Hf2CoAu (P21/m), (010) surface, 6.2 Å film
functional: HSEsol
calculated electronic band gap: 0.0 eV

monoclinic Nb2VCr (C2, No. 5)
functional: HSE
calculated electronic band gap: 0.0 eV